First-principles data

Within r2SCAN, the point defect Ga_B (9-fold site) in ZrNbB2 (#5) (1/14 substitution) is found to have a DOS within ~0.4 eV of EF of 0.375 states/eV per atom.
Within HSE06, the (11-20) surface of Ba2PtAl2 (R-3m) (4.3 Å film) is found to have a theoretical band gap of 0.00 eV.
Within r2SCAN+rVV10, the point defect As_N in MnCN2 (#166) (1/16 substitution) is found to have a total magnetization of the cell of 0.000 μ_B and a maximum local spin moment of 4.375 μ_B.
The point defect Nb_Ta (site 2 of 2) in 6R-TaS2 (#160) (12.5% Nb doping) was studied in r2SCAN+D3(BJ), where its length of lattice vector a equals 3.342 Å, its c-axis lattice parameter equals 35.75 Å, its ⟨d⟩ from the doped site to its 6 NNs equals 2.476 Å and its change in average atomic volume equals 0.030 %.
Within PBEsol, Mn2As(110) (#216) (slab thickness = 7.7 Å) (remark: doubtful) is found to have a γ_surf of 1.88 J/m².
Within HSE06+D3(BJ), Li2TeCl6 (P-31m) is found to have a theoretical width of the largest electronic gap close to EF of 3.448 eV and a theoretical highest occupied to lowest unoccupied eigenvalue gap of 3.448 eV.
Within r2SCAN+rVV10, a sheet of PtSSe (#164) (4 layers thick) is found to have an ionization potential (IP) of 5.79 eV.
Within r2SCAN, Zr2N2O(100) (#139) (slab thickness = 10.0 Å) is found to have a γ_surf of 1.14 J/m².
Within MACE-MPA-0 (machine-learned potential), NbWMo4(010) (#35) (slab thickness = 4.5 Å) is found to have a γ_surf of 2.54 J/m².
Within HSE06, the point defect S_As in NiAs-type AlAs (#194) (5.56% S doping) (remark: doubtful) is found to have a DOS within ~0.4 eV of EF of 0.083 states/eV per atom.
S substituting for B in YIr4B4 (P42/n) (1 in 16) was studied in r2SCAN, where its substitutional energy equals 1.17 eV.
The (100) surface of TaCoNi2 (I-4m2) (5.4 Å film) was studied in PBEsol, where its DOS within ~0.2 eV of EF equals 1.342 states/eV per atom.
Within PBEsol, La3Ni(100) (#62) (slab thickness = 3.5 Å) is found to have a γ_surf of 1.12 J/m².
Within HISS, Ru2CoAl3(101) (#123) (slab thickness = 5.6 Å) is found to have a theoretical band gap of 0.00 eV.
The point defect Hf_Sc in ScAgGa (#194) (1/12 substitution) was studied in PBEsol, where its substitutional energy equals 0.56 eV.
The point defect Ti_Mn in VMoMn4 (#216) (1/16 substitution) was studied in HSE06, where its DOS within ~0.4 eV of EF equals 0.767 states/eV per atom.
Pb substituting for Sn in LiScPdSn (F-43m) (1 in 8) was studied in HSE06 (remark: doubtful: it includes the strain energy of another functional's geometry), where its substitutional energy equals 0.69 eV.
Within r2SCAN, Ga2Al3As3Sb2(100) (#44) (slab thickness = 8.3 Å) is found to have an E_vac − E_CBM of 4.03 eV.
SrCa2Zn2 (#139) was studied in PBEsol, where its E_f equals -0.08 eV atom⁻¹.
The point defect Bi_Ge in Cu2ZnGeS2Te2 (#42) (1/4 substitution) was studied in r2SCAN, where its DOS within ~0.4 eV of EF equals 0.260 states/eV per atom.
Li6Be3SiGe2 (#44) was studied in SevenNet-l3i5 (machine-learned potential), where its polycrystalline shear wave velocity equals 3.346 km s⁻¹ and its Debye temperature ΘD from the average sound velocity equals 481.4 K.
The neutral point defect H_i in Co5Se8 (#119) (26-atom supercell, Se-rich conditions) was studied in r2SCAN+rVV10, where its formation energy E_f equals 0.05 eV.
The neutral point defect V_Ca in NaCaCoH6 (#216) (36-atom simulation cell, with respect to the elemental phases) was studied in WC (remark: doubtful: it includes the strain energy of another functional's geometry), where its formation energy E_f equals 7.17 eV.
Within HSE06, In substituting for Al in MnAlSi (P4/nmm) (1 in 8) is found to have a DOS within ~0.4 eV of EF of 0.303 states/eV per atom, a DOS spin polarization near EF of -32.98 %, a total magnetization of the cell of 26.72 μ_B and a maximum local spin moment of 3.669 μ_B.
Within r2SCAN, MoCoNi2Si5(100) (#44) (slab thickness = 7.6 Å) is found to have a mean distance to the closest neighbouring atom of 2.309 Å, an extent of the slab's atomic coordinates along the surface normal of 5.895 Å and a shortest interatomic distance of 2.243 Å.
Within HSE06+D3, a sheet of ScTeI (#59) (1L) is found to have a theoretical Eg (direct) of 1.601 eV and a harmonic mean of the directional hole effective masses of 0.258 m_0.
A neutral Al-on-Zr antisite in Zr2PtPdAl2 (P-6m2) (36-atom cell, from the pure elements) was studied in r2SCAN (remark: doubtful), where its formation energy E_f equals 0.69 eV.
Within PBEsol, O substituting for N in Ba4N2F (R-3m) (1 in 8) is found to have a DOS within ~0.4 eV of EF of 0.325 states/eV per atom.
Within r2SCAN+SOC, Au5Ga2Sn2 (#2) is found to have a theoretical band gap of 0.00 eV.
The neutral point defect P_i in MnCoP6 (#12) (32-atom simulation cell, with respect to the elemental phases) was studied in MACE-MPA-0 (machine-learned potential), where its formation energy E_f equals 0.41 eV.
Within PBEsol, Mg2PdSn2 (#141) is found to have a second-order elastic constant C33 of 81.13 GPa, a second-order elastic constant C44 of 45.34 GPa, a Hill-averaged Poisson ratio of 0.318, a polycrystalline longitudinal elastic wave velocity vl of 4.211 km s⁻¹, a polycrystalline shear wave velocity of 2.175 km s⁻¹ and a Debye temperature ΘD from the average sound velocity of 261.9 K.
Ti3Fe5RuSi3 (#44) was studied in PBEsol, where its bulk modulus K equals 252 GPa.